Crystal	Theory	Remark	Activation barrier from the adsorbed reactant [eV]
CCC(C)O(ads) → CCO(ads) + C2(ads) on Mo(110)	rev-vdW-DF2	this method missed its lab check	0.48
decomposition of adsorbed COH to adsorbed OH and adsorbed atomic carbon on the Ru(10-11) surface	RPBE//rev-vdW-DF2	-	1.05